Computed values

According to r2SCAN meta-GGA, P at the Mo(110)/TiN(111) coincidence interface with N-terminated TiN (ground-state solute site, one solute per 0.98 nm² of interface, lattice-matched at 14:13 surface cells with a 0.8° twist, TiN strained by 0.2% and -2.7%) (remark: an idealized interface, with no sites tried inside the TiN) has a distance from the P solute to the nearest Mo atom of 2.57 Å, a Q_Bader(P solute) of -1.04 e and a V_Vor(P solute) of 15.5 Å^3.